Li7AsN4 (space group P42/nmc); DFT (r2SCAN); splitting of the top two valence bands: 0.30 eV
C2H9GeNO (space group Pnma); r2SCAN+rVV10; splitting of the top two valence bands: 0.00 eV
LiBiSe₂ (space group R3̄m); DFT (r2SCAN); splitting of the top two valence bands: 0.71 eV
rock-salt MgSe (space group Fm-3m); DFT (r2SCAN); splitting of the top two valence bands: 0.00 eV
WMoSe3S (space group P3m1); r2SCAN+rVV10; splitting of the top two valence bands: 0.11 eV
AcAlH₆ (space group R3̄m); DFT (r2SCAN); splitting of the top two valence bands: 0.40 eV
Cs2IF (space group P4/nmm); r2SCAN+rVV10; splitting of the top two valence bands: 0.00 eV
Y₆WO₁₂ (space group R3̄); DFT (r2SCAN); splitting of the top two valence bands: 0.00 eV
Sr₂GeAsN (space group P2₁/m); DFT (r2SCAN); splitting of the top two valence bands: 0.44 eV
Na₂Pb₂InBr₇ (space group Imm2); r2SCAN+rVV10; splitting of the top two valence bands: 0.20 eV
Sr₅Al₂As₆ (space group Pbam); r2SCAN+rVV10; splitting of the top two valence bands: 0.00 eV
K2Cu2ThS4 (space group C2/m); DFT (r2SCAN); splitting of the top two valence bands: 0.28 eV
Na₃Ac₂(BO₃)₃ (space group Amm2); DFT (r2SCAN); splitting of the top two valence bands: 0.05 eV
ZnBeSe₂ (space group Cm); DFT (r2SCAN); splitting of the top two valence bands: 0.01 eV
Li2PtCl4 (space group P4/mmm); DFT (r2SCAN); splitting of the top two valence bands: 0.71 eV
Sr₅CaSb₄ (space group C2/m); r2SCAN+rVV10; splitting of the top two valence bands: 0.95 eV
C₁₂H₁₄N₂O₈S₂ (space group P2₁/c); r2SCAN+rVV10; splitting of the top two valence bands: 0.00 eV
C14H11NO3S (space group P-1); r2SCAN+rVV10; splitting of the top two valence bands: 0.32 eV
C₁₄H₁₈N₄O₁₂Zn (space group P1̄); r2SCAN+rVV10; splitting of the top two valence bands: 0.24 eV
Na3Nd2ErTe6 (space group C2/m); r2SCAN+rVV10; splitting of the top two valence bands: 0.00 eV
Rb₄In₂S₅ (space group P1̄); r2SCAN+rVV10; splitting of the top two valence bands: 0.13 eV
C8H13N3O5 (space group P21); r2SCAN+rVV10; splitting of the top two valence bands: 0.00 eV
SrSnCl4 (space group I-4m2); r2SCAN+rVV10; splitting of the top two valence bands: 2.16 eV
SrZnF₄ (space group I4₁/a); DFT (r2SCAN); splitting of the top two valence bands: 0.00 eV